Calculated properties

compound & symmetry & functional & result \\
\hline
Tl$_5$Se$_2$I & I4/mcm & TASK & theoretical widest gap near the Fermi level 1.861 eV; theoretical gap between filled and empty levels 1.861 eV \\
ZrHf$_2$S$_3$Se$_3$ & Cm & B3PW91 & theoretical band gap 1.67 eV \\